Calculated properties

We ran PET-OMat-S (machine-learned potential) on Hf₂WVO₈ (space group Cmmm, No. 65) and found that its volume is 12.1 Å³ per atom.
When WSnS₄ (space group Pmma, No. 51) (+0.5% uniaxial strain parallel to [010]) is calculated with PBE+D3(BJ), the longest distance from S to its first shell of neighbours is 2.436 Å and the mean transverse strain is -0.127 %.
We ran SevenNet-l3i5+D3(BJ) (machine-learned potential) on In₃AlP₄ (space group P3m1, No. 156) and found that its volume is 24.2 Å³ per atom.
We ran GGA-PBE on Zn4ZrGeSi2N8 (space group P1) and found that its calculated band gap is 2.33 eV.
When wurtzite ZnO (space group P63mc) is calculated with PW91, the electron effective mass is 0.16 electron masses. As measured, it has an electron mass of 0.24 m_e (298 K).
When Ba₂TiTaO₆ (space group P4/mmm, No. 123) (-1% (001) biaxial strain) is calculated with RPBE, the density of states within about 0.2 eV of the Fermi level is 0.238 states/eV per atom.
When YGa3 (space group Pm-3m) is calculated with GGA-PBEsol (remark: doubtful), the mean Fermi velocity is 7.588 10⁵ m/s.
We ran GGA-PBEsol on Nb8As3P5 (space group Cm) (+2% biaxial strain in the (001) plane) (remark: doubtful: the average over energy may be far from the value at the Fermi level itself, and can even change the other way) and found that its density of states within about 0.4 eV of the Fermi level is 0.286 states/eV per atom.
We ran GGA-PBEsol on PdNi₂ (space group P6₃/mmc, No. 194) (at p = 7.5 GPa) and found that its change in volume is -3.439 %.
When ZrTiVN₃ (space group P3m1, No. 156) (+1.6% uniaxial strain parallel to [1-100]) is calculated with MS2, the calculated band gap is 0.00 eV.
When GeSi₂N₄ (space group P2₁/m, No. 11) (-0.8% uniaxial strain parallel to [010]) is calculated with HSE06@PBE, the calculated smallest direct gap is 5.404 eV.
When RuO4 (space group C2/c) (+1.6% uniaxial strain along [001]) is calculated with HSE06@PBE, the calculated smallest direct gap is 3.800 eV.
We ran GGA-PBEsol on LiAgCl2 (space group Pmn21) (remark: without LO-TO splitting) and found that its highest zone-center phonon is 345 cm⁻¹.
We ran GGA-PBEsol on Li₆CoMnN₄ (space group I222, No. 23) ((001) plane strained biaxially by +1.5%, remaining dimensions unchanged) (remark: doubtful) and found that its mean distance to the nearest neighbour is 1.971 Å, its shortest distance from Li to its first shell of neighbours is 2.034 Å and its longest distance from Li to its first shell of neighbours is 2.439 Å.
When a two-dimensional (2D) nanosheet of WMoS₂Te₂ (in-plane strain: +4%, biaxial) is calculated with MS2 (remark: doubtful), the ionization energy is 5.27 eV.
When PtNi₃GeSi₃ (space group Pm, No. 6) is calculated with PET-OMat-S (machine-learned potential), the volume is 13.4 Å³ per atom.